NaO3V (space group R3c) was studied in at 0 K, r2SCAN, where its largest clamped Pockels coefficient r equals 21.68 pm/V, its clamped n³r in the best direction equals 234.1 pm/V and its largest clamped n³r over the permittivity along the field equals 16.72 pm/V. Within at 0 K, r2SCAN+rVV10, AgGaSiTe4 (space group I-4) is found to have a largest clamped Pockels coefficient r of 7.09 pm/V, a largest clamped n³r of 213.9 pm/V and a clamped n³r over the permittivity along the field in the best direction of 18.59 pm/V. Within at 0 K, r2SCAN, K4LiNb3O10 (space group Cm) is found to have a largest clamped Pockels coefficient r of 22.50 pm/V, a largest clamped n³r of 157.9 pm/V and a clamped n³r over the permittivity along the field in the best direction of 7.80 pm/V. Within at 0 K, r2SCAN+D4, AgLiO6V2 (space group R3) is found to have a largest clamped Pockels coefficient r of 11.99 pm/V, a largest clamped n³r of 172.8 pm/V and a largest clamped n³r over the permittivity along the field of 11.35 pm/V. Within at 0 K, r2SCAN, I2MgO6 (space group P2_1) is found to have a largest clamped Pockels coefficient r of 9.40 pm/V, a largest clamped n³r over the permittivity along the field of 9.31 pm/V and a clamped n³r in the best direction of 57.7 pm/V. Within at 0 K, r2SCAN, CdCsN3O6 (space group R3) is found to have a largest clamped Pockels coefficient r of 2.88 pm/V, a largest clamped n³r of 13.9 pm/V and a clamped n³r over the permittivity along the field in the best direction of 2.48 pm/V. Within at 0 K, r2SCAN, K3Nb3O12RbSb (space group Cm) is found to have a largest clamped Pockels coefficient r of 109.08 pm/V, a clamped n³r in the best direction of 1222.2 pm/V and a largest clamped n³r over the permittivity along the field of 9.91 pm/V. Within at 0 K, the Pockels tensor, K2AlHF4 (space group P4/mmm) is found to have a largest clamped Pockels coefficient r of 0.00 pm/V, a largest clamped n³r over the permittivity along the field of 0.00 pm/V and a clamped n³r in the best direction of 0.0 pm/V. I4Tl2Zn (space group P2_1) was studied in at 0 K, r2SCAN, where its largest clamped Pockels coefficient r equals 8.97 pm/V, its clamped n³r in the best direction equals 91.3 pm/V and its largest clamped n³r over the permittivity along the field equals 6.44 pm/V. Within at 0 K, r2SCAN, B2O12W3 (space group P31m) is found to have a largest clamped Pockels coefficient r of 18.88 pm/V, a largest clamped n³r of 126.4 pm/V and a clamped n³r over the permittivity along the field in the best direction of 16.20 pm/V. Li4MoO5 (space group Cc) was studied in at 0 K, r2SCAN+rVV10, where its largest clamped Pockels coefficient r equals 17.82 pm/V, its clamped n³r in the best direction equals 150.6 pm/V and its largest clamped n³r over the permittivity along the field equals 5.80 pm/V. BaCO3 (space group R3m) was studied in at 0 K, r2SCAN, where its largest clamped Pockels coefficient r equals 2.97 pm/V, its largest clamped n³r equals 15.2 pm/V and its clamped n³r over the permittivity along the field in the best direction equals 1.83 pm/V. Within at 0 K, r2SCAN, Rb3V5O14 (space group P31m) is found to have a largest clamped Pockels coefficient r of 16.01 pm/V, a clamped n³r in the best direction of 116.7 pm/V and a largest clamped n³r over the permittivity along the field of 8.44 pm/V. Within at 0 K, r2SCAN+rVV10, BiBrSe (space group P3m1) is found to have a largest clamped Pockels coefficient r of 10.66 pm/V, a largest clamped n³r of 224.4 pm/V and a clamped n³r over the permittivity along the field in the best direction of 8.87 pm/V. BrNZn2 (space group I-42d) was studied in at 0 K, r2SCAN, where its largest clamped Pockels coefficient r equals 8.05 pm/V, its clamped n³r in the best direction equals 90.7 pm/V and its largest clamped n³r over the permittivity along the field equals 5.93 pm/V. RbH2IBr2 (space group Cm) was studied in at 0 K, r2SCAN+rVV10, where its largest clamped Pockels coefficient r equals 12.01 pm/V, its largest clamped n³r equals 68.2 pm/V and its clamped n³r over the permittivity along the field in the best direction equals 6.31 pm/V.